{"compound": "Sb2Te2Se/BiI3 bilayer", "method": "r²SCAN+rVV10", "areal binding energy [meV/Å^2]": 11.19, "interlayer separation [Å]": 3.728, "interface dipole potential step [eV]": 0.008}
{"compound": "GeS/MoS2 bilayer", "method": "r²SCAN+rVV10", "areal binding energy [meV/Å^2]": 18.46, "interlayer separation [Å]": 3.261, "interface dipole potential step [eV]": -0.069}
{"compound": "GaSe/GaTe bilayer", "method": "r²SCAN+rVV10", "areal binding energy [meV/Å^2]": 11.72, "interlayer separation [Å]": 3.684, "interface dipole potential step [eV]": -0.003}
{"compound": "PbI2/PtSSe bilayer", "method": "r²SCAN+rVV10", "areal binding energy [meV/Å^2]": 10.62, "interlayer separation [Å]": 3.684, "interface dipole potential step [eV]": -0.064}
{"compound": "PtSeS/MoxW1−xTe2 (x = 0.75) bilayer", "method": "r²SCAN+rVV10", "areal binding energy [meV/Å^2]": 16.09, "interlayer separation [Å]": 3.575, "interface dipole potential step [eV]": 0.215}
{"compound": "MoS2/SnS2 bilayer", "method": "r²SCAN+rVV10", "areal binding energy [meV/Å^2]": 14.89, "interlayer separation [Å]": 3.392, "interface dipole potential step [eV]": 0.04}
{"compound": "MoxW1−xS2 (x = 0.75)/MoTe2 bilayer", "method": "r²SCAN+rVV10", "areal binding energy [meV/Å^2]": 17.51, "interlayer separation [Å]": 3.644, "interface dipole potential step [eV]": 0.105}
{"compound": "MoTeS on Mo0.25W0.75Se2", "method": "r²SCAN+rVV10", "areal binding energy [meV/Å^2]": 17.59, "interlayer separation [Å]": 3.429, "interface dipole potential step [eV]": 0.088}